Computed values

cubic Ni3Al [Pm-3m], random distribution of aluminum vacancies, 5.8 per 100 lattice sites, or 23% of the Al sites, begun with parallel moments; r2SCAN on PBEsol geometries (remark: any ferromagnetism of this host is weak, and may not be real; this functional tends to overestimate metals' moments); average local moment magnitude: 0.35 μB; largest local magnetic moment magnitude: 0.79 μB
ordered Hf0.5Zr0.5O2 [Pc], Fe incorporated on the Hf sublattice, polar orthorhombic phase, Hf and Zr in alternate (001) planes, charge +1, spin 5/2, about C1 symmetry, nucleus: Hf with 7 O at 2.02 to 2.29 Å, 4.07 Å from the atom with the most spin; r2SCAN on HSE06 geometries (remark: hardly checked against measurements for such a metal; a lower, rearranged state exists; the isotropic part lacks core polarization); isotropic hyperfine coupling constant of ¹⁷⁷Hf: -2.75 MHz; ¹⁷⁷Hf dipolar HFC A_dip (A∥ = A_iso + 2A_dip): 0.05 MHz
antiferrodistortive SrTiO3, Na–Sc defect pair (Na_Sr–Sc_Ti), charge -1, spin 1/2, about C1 symmetry, nucleus: Na with 9 O at 2.52 to 2.89 Å, part of the defect, 2.74 Å from the atom with the most spin; PBEsol on HSE06 geometries (remark: this charge is never the stable one; some of the distortion may be the host's own; the isotropic part lacks core polarization); ²³Na isotropic hyperfine coupling constant: -2.97 MHz; ²³Na axial hyperfine parameter b (with A∥ = a + 2b): 0.45 MHz
reaction Rh(EtCp)(chd)* → Rh(cyclo[CH2CHCHCHCHCH])(EtCp)* + H* on Rh(111) precovered with 1.3 (EtCp) per nm², 1.57 nm² cell, chd: 1,3-cyclohexadiene; RPBE//rev-vdW-DF2; TS energy shift, covered minus clean surface, gas-referenced: 0.48 eV
bare Cu(100), Si atom (in ClH2Si; bonded to 2 H and Cl, and to 4 Cu of the surface) of the adsorbed product of the step SiH2Cl2 → SiH2Cl* + Cl*, coverage 0.99 per nm²; RPBE ΔSCF on r2SCAN+rVV10 geometries (remark: not checked against measurements; the product may have lower forms); work-function-corrected Si 2p3/2 BE shift (adsorbate-free surface Φ added) relative to Si coordinated by 2 H and 2 Cl in gas-phase SiH2Cl2: -3.80 eV
cubic diamond (C), La on a lattice site, neutral, 1 unpaired electron; PBEsol (partly with r2SCAN force constants) + T-matrix and Boltzmann transport (remark: the same calculation in r2SCAN missed its lab check; leaves out scattering by the defect's spin or reorientation; rough, as its electronic state depends on the k-points; the force constants are rough; sensitive to a small gap between the defect's levels); defect concentration nd that lowers κL by 10% at 300 K: 1.1e+18 cm⁻³; defect concentration nd that lowers κL by 50% at 300 K: 1.3e+19 cm⁻³
adsorbed CCHCHCC splitting into adsorbed CHCHC and C2 on the η2-CuAl(001) slab (Al/Cu-terminated, axes b < c < a); r2SCAN+rVV10//rev-vdW-DF2 (remark: not checked against measurements); reaction energy at infinite separation of the adsorbed species: 1.22 eV
isolated Ti adatom at the A-type step (square microfacet) of Zr(0001); PBEsol (remark: the same calculation in r2SCAN+rVV10 missed its lab check on barriers; functionals disagree on its spin); edge-diffusion activation barrier at the lower step edge (hop mechanism): 0.401 eV; energy barrier for an adatom at the upper step edge to hop down to the lower terrace: 0.351 eV; step-descent barrier by exchange, from the upper step edge: 0.318 eV